Pt2TiS5Se (Cm), +1.5% uniaxial strain along [100] / rev-vdW-DF2 / calculated energy band gap 0.6 eV
HfSiO4 (F-43m), +2.4% uniaxial strain along [110] / evGW0@r²SCAN / calculated energy band gap 7.4 eV; vs measured: unstrained HfSiO4 (amorphous): band gap 6.0 eV
POFCl2 (P2_1/c) / mTASK / calculated energy band gap 7.5 eV
Ag4SiGeS6 (Cm) / DD-RSH-CAM / calculated energy band gap 2.2 eV
Sc3RuIr2Ga3 (P-62m) / LAK / calculated energy band gap 0.0 eV
Ag4Mg6Ba (P-6m2), +6.75% shear strain between [11-20] and [0001] / HSE / calculated energy band gap 0.0 eV
Pb5SnS3TeSe2 (Cm) / HSE / calculated energy band gap 0.8 eV
Au5La (P6/mmm) / LDA / calculated energy band gap 0.0 eV
WTeO6 (Cmmm) / PBE0@PBE / calculated energy band gap 3.6 eV
SnTi7 (I4/mmm), on the lattice of V7Sn / HISS / calculated energy band gap 0.0 eV
PbSn3Ru2 (Fmm2) / rMS-RPBEl / calculated energy band gap 0.0 eV
C40 CrSi2 (P6_222), -1% uniaxial strain along [11-20] / PBEsol+DMFT / calculated energy band gap 0.3 eV; vs measured: unstrained CrSi2 (P6222): band gap 0.3 eV (300 K)
3R-Ta2CS2 (R-3m), +2% biaxial strain in the (0001) plane / HSE06+D3(BJ) / calculated energy band gap 0.0 eV
Al5IrTa2 (C2/m), +3.6% uniaxial strain along [010], other dimensions held / TASK / calculated energy band gap 0.0 eV
wurtzite ZnSe (P6_3mc), -0.75% uniaxial strain along [1-100] / MGGAC / calculated energy band gap 2.7 eV; vs measured: unstrained ZnSe (wurtzite, P63mc): band gap 2.8 eV
Zn6Pd2Pt (C2/m), -0.75% biaxial strain in the (001) plane / HSE / calculated energy band gap 0.0 eV
ZrNiLa2O6 (R-3) / r²SCAN+rVV10 (remark: not the ground state) / calculated energy band gap 2.8 eV
MgAu2GeSe4 (I-42m) / r²SCAN / calculated energy band gap 0.0 eV
BiUTe (P4/nmm) / HISS / calculated energy band gap 0.0 eV
Hf3Br2Cl4 (P3m1) / rev-vdW-DF2 / calculated energy band gap 0.5 eV
MoLi2F6 (P312), -1.5% biaxial strain in the (0001) plane / HSE / calculated energy band gap 2.2 eV
SnAgPd2 (P4/mmm) / HSE / calculated energy band gap 0.0 eV
Pd3Co (Pmmn), on the lattice of CoNi3 / GGA-PBEsol / calculated energy band gap 0.0 eV
Tl2Fe3B2 (Cmmm) / r²SCAN / calculated energy band gap 0.0 eV
GaCu2Ca (R-3m) / TM / calculated energy band gap 0.0 eV
AlKSiO4 (I-4), -1.5% biaxial strain in the (001) plane, other dimensions held / optB88-vdW / calculated energy band gap 4.8 eV
Ti2CrN3 (I4/mmm), -0.75% biaxial strain in the (001) plane / HSE / calculated energy band gap 0.0 eV
Be3Zn4S5Se2 (R3m) / HSE / calculated energy band gap 3.8 eV
VUC2 (Pnma), +2.25% uniaxial strain along [001] / HSE / calculated energy band gap 0.0 eV
β-SnSe, -1% uniaxial strain along [001] / LDA (remark: doubtful: the gap is so narrow that the bands may be crossed or inverted) / calculated energy band gap 0.1 eV; vs measured: unstrained SnSe (orthorhombic, Pnma): band gap 0.9 eV
Sc2Te3 (Fddd) / HSE / calculated energy band gap 0.7 eV
BiTlCs2Cl6 (Fm-3m) / rSCAN / calculated energy band gap 2.3 eV